Calculated properties

rev-vdW-DF2 predicts that CH$_{3}$NHCH$_{2}$CH$_{2}$ on Ni(111) has a shortest bond from adsorbate C to surface Ni of 1.96 Å, a shortest bond from adsorbate N to surface Ni of 2.03 Å, a C-C bond length within the adsorbate of 1.51 Å and a longest C-N bond length within the adsorbate of 1.49 Å.